| Formula | Space group | Case | Theory | Remark | Substitution energy [eV] |
|---|---|---|---|---|---|
| hcp Au | P63/mmc | Cd substituting for Au, 1 in 36 | DFT (PBEsol) | - | -0.8 |
| strontium aluminum tantalate | C2/m, monoclinic | magnesium on the aluminum site (MgAl), substituted fraction x = 1/4 | PET-OMat-S (machine-learned potential) | - | 2.2 |
| HgCdSTe | P2, monoclinic | bismuth on the tellurium site (BiTe) (next to 2 Cd and 2 Hg), substituted fraction x = 1/6 | DFT (PBE) | - | 1.1 |
| GST124 | R-3m, rhombohedral | arsenic on the tellurium site (AsTe) (next to 3 Sb and 3 Te), substituted fraction x = 1/16 | PET-OMat-S (machine-learned potential) | - | 0.0 |
| Al2GaSb3 | I-4m2, tetragonal | selenium on the antimony site (SeSb) (next to 4 Al), substituted fraction x = 1/15 | DFT (PBE) | doubtful: it includes the strain energy of another functional's geometry | -0.1 |
| Si5C2Ge3 | C2, monoclinic | tin on the germanium site (SnGe) (site 1 of 2), substituted fraction x = 1/9 | DFT (PBE) | - | 0.5 |
| MoWS2Te2 | P3m1, trigonal | phosphorus on the tellurium site (PTe) (next to 3 W), substituted fraction x = 1/8 | MACE-MPA-0+D3(BJ) (machine-learned potential) | - | -0.4 |
| sodium ferrite | C2/m, monoclinic | nickel on the iron site (NiFe), substituted fraction x = 1/8 | DFT (PBE) | doubtful | 1.3 |
| Mo6TaTi | P4/mmm, tetragonal | magnesium on the titanium site (MgTi), substituted fraction x = 1/4 | MS2 | doubtful: it includes the strain energy of another functional's geometry | 2.4 |
| Al6P4AsSb | Cm | Se substituting for P (site 2 of 4), 1 in 12 | DFT (PBEsol) | - | 0.6 |
| ZrHfCN | R3m, rhombohedral | sodium on the hafnium site (NaHf), substituted fraction x = 1/7 | DFT (PBEsol) | - | 4.5 |
| GaInSe2 | R3m, rhombohedral | phosphorus on the selenium site (PSe) (next to 3 In), substituted fraction x = 1/14 | PBE+D3(BJ) | - | 1.6 |
| PdPtSi | F-43m, cubic | gold on the palladium site (AuPd), substituted fraction x = 1/8 | TPSS | doubtful: it includes the strain energy of another functional's geometry | 1.3 |
| beryllium phosphide | Ia-3, cubic | aluminum on the beryllium site (AlBe), substituted fraction x = 1/24 | DFT (PBEsol) | doubtful | 1.1 |
| ZrMoS3Te | P3m1 | V substituting for Zr, 1 in 4 | PBE+D3(BJ) | - | 0.9 |
| Si2CGe | P3m1, trigonal | bismuth on the germanium site (BiGe), substituted fraction x = 1/9 | DFT (PBEsol) | - | 2.4 |
| TiTa3C4 | Pmmm | Hf substituting for Ta (site 2 of 2), 1 in 12 | BLYP | doubtful: it includes the strain energy of another functional's geometry | -0.8 |
| palladium diselenide | Pa-3, cubic | phosphorus on the selenium site (PSe), substituted fraction x = 1/16 | DFT-LDA | doubtful: it includes the strain energy of another functional's geometry | -0.3 |
| NaCu2 | Fd-3m | Zr substituting for Na, 1 in 8 | PBEsol+SOC | doubtful: it includes the strain energy of another functional's geometry | -0.5 |
| SnNbS4 | P-3m1, trigonal | tellurium on the sulfur site (TeS) (next to 3 Nb), substituted fraction x = 1/16 | LAK | doubtful: it includes the strain energy of another functional's geometry | 1.0 |
| Mo3WTaP5 | P3m1, trigonal | carbon on the phosphorus site (CP) (site 4 of 5), substituted fraction x = 1/20 | LAK | doubtful: it includes the strain energy of another functional's geometry | 1.9 |
| Al2GaInO6 | R3, rhombohedral | zinc on the aluminum site (ZnAl) (site 2 of 2), substituted fraction x = 1/8 | DFT (PBE) | doubtful: it includes the strain energy of another functional's geometry | 5.8 |
| Re3N | Amm2, orthorhombic | niobium on the rhenium site (NbRe) (12-fold site), +3% biaxial strain in the (11-20) plane, 1/24 doping | DFT (PBEsol) | - | 0.0 |
| SbI4 | Imma, orthorhombic | lead on the antimony site (PbSb), substituted fraction x = 1/6 | PBE+D3(BJ) | - | -0.5 |